DFT results

## TaAsBr in R3m, nanosheet, 1 layer thick
LDA results
density of electronic states g(E) within roughly 0.2 eV on either side of the Fermi level: 1.031 states/eV per atom

## FeO(101) surface in P4$_2$/mmc, slab thickness = 9.7 Å
revPBE results
remark: not the ground state
net spin moment: 1.27 μ_B/atom

## ordered Mg$_{0.4}$Cd$_{0.2}$Zn$_{0.4}$O in R3m
PBEsol+U results
calculated widest gap in the density of states around E$_F$: 0.619 eV
calculated HOMO-LUMO gap: 0.619 eV

## Mo$_2$W(10-10) surface in P-3m1, slab thickness = 15.4 Å
GGA-PBEsol results
avg. NN distance r$_{NN}$: 2.628 Å
film thickness measured between the outermost atomic centers: 13.74 Å
shortest interatomic distance d$_{min}$: 2.509 Å

## GeAsSe, Se$_\text{Ge}^{×}$ center (site 1 of 2) in a sheet, periodic cell with 24 atoms
rSCAN results
remark: doubtful
electron affinity χ: 4.28 eV

## CdAs(010) surface in Pbca, slab thickness = 3.9 Å
GGA-PBEsol results
calculated minimum direct band gap: 1.001 eV

## CdGeAs$_2$, (110) surface slab, with a thickness of about 8 Å, orientation given in the ordered crystal's own axes
HSEsol results
ionization potential (IP): 5.42 eV

## SnSSe in P6$_3$mc, nanosheet, 4 ML
LDA results
calculated minimum direct band gap: 0.813 eV